Computed values

With PBEsol, we obtain for Sn7Ge3Si6 [Pm] (+3% biaxial strain in the (010) plane, other dimensions held) a near-Fermi-level density of states (DOS, window half-width ≈ 0.4 eV) of 0.199 states/eV per atom, a strain energy of 18.79 meV/atom and an average in-plane stress (σxx + σyy)/2 (tensile > 0) of 3.688 GPa. Calculations on trigonal GaAlN2 [#156] (-1% (0001) biaxial strain) with PBE+D3(BJ) yield a hole conductivity effective mass (directional harmonic mean) of 0.612 m0. With PBE, we obtain for BVO4 [Cmmm] (remark: doubtful: it includes the strain energy of another functional's geometry) an enthalpy of formation of -1.7 eV/atom. Calculations on tetragonal Gd2NiGa10 [#139] with PBE+U yield a V/N of 19 Å^3/atom.